Simulation summary

- HfTi2Ir2In3 (Amm2): r²SCAN imaginary part of the dielectric constant due to interband transitions at 0.5 eV 40, imaginary part of the dielectric constant due to interband transitions at 0.75 eV 61, imaginary part of the dielectric constant due to interband transitions at 1 eV 53, imaginary part of the dielectric constant due to interband transitions at 1.25 eV 43, imaginary part of the dielectric constant due to interband transitions at 1.5 eV 43, imaginary part of the dielectric constant due to interband transitions at 2 eV 26
- Al7ZnAg4 (P-3m1): r²SCAN imaginary part of the dielectric constant due to interband transitions at 3 eV 14, imaginary part of the dielectric constant due to interband transitions at 5 eV 2.5